According to r2SCAN+rVV10, a full inhibitor layer of CF3C2H4SH (bound by CF3C2H4SH + OH* → C3H4SF3* + H2O) on a-HfO₂ (6.7 OH/nm²) (1.19 nm² slab cell, inhibitor loading 3.3 molecules/nm²) (remark: one patch of a glass that a learned potential made) has a mean length of the S-Hf bonds to the surface of 2.66 Å, a mean Bader charge of a molecule's largest adsorbed fragment of -0.61 e and a change in the cell's dipole moment from the uninhibited surface (positive if its positive end points outward) of -0.73 e Å.